SnSeTe [P3m1, #156], at the lattice parameters of PtSeTe; PBE+D3(BJ); mean nearest-neighbour (NN) spacing 2.733 Å; ⟨dNN⟩ (Sn site, 6-fold coordination) 2.752 Å
BiSn5Cu3Au3 [P3m1, #156], ε_biax = +2.4% in the (0001) plane, all other strains zero; r²SCAN; mean nearest-neighbour (NN) spacing 2.724 Å; min. Bi–1NN distance 2.848 Å; maximum first-shell bond length around bismuth 2.849 Å
CuSnO2, two-dimensional (2D) nanosheet, uniaxially strained in-plane by +4.5%, normal to a shortest lattice vector, remaining dimensions unchanged; GGA-PBE; mean nearest-neighbour (NN) spacing 2.048 Å; thickness d from the bottommost to the topmost atom 1.451 Å; min. O–1NN distance 1.957 Å; maximum first-shell bond length around oxygen 2.028 Å
Al5CuNi3Ru [P4mm, #99], +1.2% shear, axes [100] and [001]; r²SCAN; mean nearest-neighbour (NN) spacing 2.500 Å; min. Al–1NN distance 2.476 Å; maximum first-shell bond length around aluminum 3.020 Å
TbAs [I4/mmm], on the lattice of TbP; GGA-PBE; mean nearest-neighbour (NN) spacing 2.845 Å; ⟨dNN⟩ (As site, 6-fold coordination) 2.848 Å
BaF2 [Fm-3m, #225], at the lattice parameters of SrF2; GGA-PBEsol; mean nearest-neighbour (NN) spacing 2.496 Å; ⟨dNN⟩ (Ba site, 8-fold coordination) 2.496 Å
NbTi2HfSi8 [Amm2, #38], ε_biax = +4.5% in the (001) plane, all other strains zero; GGA-PBEsol; mean nearest-neighbour (NN) spacing 2.600 Å; min. Hf–1NN distance 2.753 Å; maximum first-shell bond length around hafnium 2.920 Å
NbCo3Li2O8 [R-3m, #166], -3% strain along [1-100], no Poisson relaxation; GGA-PBE; mean nearest-neighbour (NN) spacing 1.903 Å; min. Co–1NN distance 1.906 Å; maximum first-shell bond length around cobalt 1.944 Å
SnHfPb2O6 [P4mm, #99], at the lattice parameters of Pb2TiSnO6; GGA-PBEsol; mean nearest-neighbour (NN) spacing 2.104 Å; ⟨dNN⟩ (Hf site, 6-fold coordination) 2.027 Å
Hg3SeTe2 [Imm2, #44], at the lattice parameters of Cd3SeTe2; r²SCAN; mean nearest-neighbour (NN) spacing 2.727 Å; ⟨dNN⟩ (Hg site, 4-fold coordination) 2.780 Å
ordered W0.5Mo0.5S2, two-dimensional (2D) nanosheet, εxx = +2%, other strain components zero, x ∥ shortest lattice vector; GGA-PBEsol; mean nearest-neighbour (NN) spacing 2.393 Å; thickness d from the bottommost to the topmost atom 3.104 Å; min. Mo–1NN distance 2.396 Å; maximum first-shell bond length around molybdenum 2.405 Å
cubic perovskite ZrPbO3; GGA-PBEsol; mean nearest-neighbour (NN) spacing 2.238 Å; unit cell dimension a 4.134 Å; ⟨dNN⟩ (Zr site, 6-fold coordination) 2.067 Å; vs experiment: a = 4.161 Å (cubic perovskite, 520 K)
Zn4Se3O [P-43m, #215], at the lattice parameters of Zn4S3O; GGA-PBE; mean nearest-neighbour (NN) spacing 2.142 Å; ⟨dNN⟩ (Se site, 4-fold coordination) 2.371 Å
MnZr3Hf4 [Pmm2, #25], +1.12% shear, axes [001] and [010]; GGA-PBE; mean nearest-neighbour (NN) spacing 3.015 Å; min. Hf–1NN distance 2.930 Å; maximum first-shell bond length around hafnium 3.240 Å
ReWS4, two-dimensional (2D) nanosheet; GGA-PBEsol; mean nearest-neighbour (NN) spacing 2.380 Å; thickness d from the bottommost to the topmost atom 3.286 Å; unit cell dimension a 3.099 Å; b-axis length 5.463 Å; ⟨dNN⟩ (Re site, 6-fold coordination) 2.387 Å
B20 CoSi [P213, #198], +4.5% shear, axes [001] and [110]; GGA-PBE; mean nearest-neighbour (NN) spacing 2.309 Å; min. Co–1NN distance 2.278 Å; maximum first-shell bond length around cobalt 2.797 Å
Mo3SSe5, two-dimensional (2D) nanosheet; GGA-PBE; mean nearest-neighbour (NN) spacing 2.450 Å; thickness d from the bottommost to the topmost atom 3.489 Å; unit cell dimension a 5.764 Å; ⟨dNN⟩ (Mo site, 6-fold coordination) 2.546 Å
TiTaAl2 [P3m1], +2.4% biaxial strain in the (0001) plane, other dimensions held; GGA-PBE; mean nearest-neighbour (NN) spacing 2.860 Å; min. Al–1NN distance 2.834 Å; maximum first-shell bond length around aluminum 3.011 Å
pyrochlore Ti2La2O7, ε_biax = +3% in the (001) plane, all other strains zero; r²SCAN; mean nearest-neighbour (NN) spacing 2.102 Å; min. La–1NN distance 2.304 Å; maximum first-shell bond length around lanthanum 2.304 Å
CrZr4C2N3 [I4/mmm, #139], at the lattice parameters of Zr4TiC2N3; r²SCAN; mean nearest-neighbour (NN) spacing 2.206 Å; ⟨dNN⟩ (Cr site, 6-fold coordination) 2.268 Å
ZrHfPb2O6 [R3m, #160], +1% strain along [11-20], no Poisson relaxation; GGA-PBEsol; mean nearest-neighbour (NN) spacing 2.110 Å; min. Zr–1NN distance 2.036 Å; maximum first-shell bond length around zirconium 2.182 Å
ordered HgS0.5Se0.5 [R3m, #160]; GGA-PBEsol (remark: doubtful); mean nearest-neighbour (NN) spacing 2.578 Å; unit-cell edge length c 20.90 Å
RuZrSr2O6 [C2/m, #12], +1.5% strain along [100], no Poisson relaxation; GGA-PBEsol; mean nearest-neighbour (NN) spacing 2.105 Å; min. Ru–1NN distance 1.979 Å; maximum first-shell bond length around ruthenium 1.988 Å
WSSe [Cm, #8], +3% strain along [010], no Poisson relaxation; PBE+D3(BJ); mean nearest-neighbour (NN) spacing 2.450 Å; min. S–1NN distance 2.400 Å; maximum first-shell bond length around sulfur 2.432 Å
BiSbSeTe2, two-dimensional (2D) nanosheet, +2% equibiaxial in-plane strain; GGA-PBE; mean nearest-neighbour (NN) spacing 2.990 Å; thickness d from the bottommost to the topmost atom 7.077 Å; min. Sb–1NN distance 2.939 Å; maximum first-shell bond length around antimony 3.212 Å
L12 Cu3Au [Pm-3m], on the lattice of Co3Au; GGA-PBEsol; mean nearest-neighbour (NN) spacing 2.575 Å; ⟨dNN⟩ (Cu site, 12-fold coordination) 2.575 Å
CoFeMn [I4mm, #107], +1.12% shear, axes [100] and [001]; GGA-PBE (remark: doubtful); mean nearest-neighbour (NN) spacing 2.457 Å; min. Fe–1NN distance 2.464 Å; maximum first-shell bond length around iron 2.519 Å
ordered Sn0.5Ge0.5 [Pmma, #51], +0.75% shear, axes [100] and [010]; GGA-PBE; mean nearest-neighbour (NN) spacing 2.636 Å; min. Sn–1NN distance 2.692 Å; maximum first-shell bond length around tin 2.825 Å
CuPt-ordered GaAs0.5Sb0.5, at the lattice parameters of Al2AsSb; GGA-PBE; mean nearest-neighbour (NN) spacing 2.543 Å; ⟨dNN⟩ (Ga site, 4-fold coordination) 2.591 Å
PdPt3Si4 [Pm, #6], ε_biax = +2% in the (010) plane, all other strains zero; GGA-PBEsol; mean nearest-neighbour (NN) spacing 2.442 Å; min. Pd–1NN distance 2.446 Å; maximum first-shell bond length around palladium 2.942 Å
ZnSc2GeO6 [P-6m2, #187], at the lattice parameters of Sc2ZnSiO6; GGA-PBEsol; mean nearest-neighbour (NN) spacing 1.907 Å
TaS2, two-dimensional (2D) nanosheet, -1.5% equibiaxial in-plane strain; GGA-PBEsol; mean nearest-neighbour (NN) spacing 2.449 Å; thickness d from the bottommost to the topmost atom 3.150 Å; min. S–1NN distance 2.449 Å; maximum first-shell bond length around sulfur 2.449 Å